Computed values

At the LDA level, monoclinic Mg1 Rb2 S4 Zn2 [C2/m] shows an E_form of -1.25 eV/atom.

According to HSE06+D3, monoclinic C6H6S6 [P21/c] (ε_[010] = +1.6%, uniaxial) has an average electron effective mass of 1.55 m_0.

According to r2SCAN, orthorhombic Al5 Zn1 [Pmma] has a V/N of 15.8 Å³/atom.

At the PET-OMat-S (machine-learned potential) level, orthorhombic Cr1 Ta11 [Cmmm] shows a GH of 35.17 GPa, a Young's modulus (Voigt–Reuss–Hill average) of 99.35 GPa, a Poisson's ratio (Hill) of 0.412, a longitudinal wave speed cL in a polycrystal of 3.847 km s⁻¹, a transverse acoustic velocity vT in polycrystalline form of 1.486 km s⁻¹ and a Debye characteristic temperature from elastic data of 192.3 K.

According to HISS, orthorhombic Ag3 Cu1 Li1 Zn4 [Imm2] ((010)-plane biaxial strain: +1.5%) has a theoretical energy band gap of 0.00 eV.

According to r2SCAN, tetragonal Cu3 Mn1 Zn4 [P4/mmm] ((100)-plane biaxial strain: -0.75%) has a density of states N(E) averaged over approximately EF ± 0.2 eV of 0.302 states/eV per atom, a spin polarization near EF of -15.37 % and a largest local spin magnetic moment μ_spin of 3.753 μ_B.

At the DD-RSH-CAM level, rhombohedral aluminum carbide shows a theoretical Eg (direct) of 3.050 eV.

According to HSE06, monoclinic Mo1 Na1 Se3 W2 [P21/m] has a theoretical energy band gap of 0.00 eV.

According to PBEsol, monoclinic C1 Ga2 Mn2 Sc2 [C2/m] (under 10 GPa pressure) has a longest Mn bond length in the first coordination shell of 1.801 Å and a relative volume change of -6.149 %.

According to HSE06, MgGa2GeO6 [R-3] has a theoretical Eg (direct) of 5.532 eV and a median optical transition energy of 12.74 eV.

According to PET-OMat-S (machine-learned potential), tetragonal Ni1 Sb2 U1 [P4/nmm] (remark: not the ground state) has a lowest zone-centre optic mode frequency (negative when imaginary) of 22.05 1/cm.

In the lab, ZrS (NaCl type, Fm-3m) shows a band gap of 0 eV (a metal, no gap). According to r2SCAN, cubic ZrS (zirconium monosulfide) [F-43m] has a theoretical energy band gap of 0.00 eV.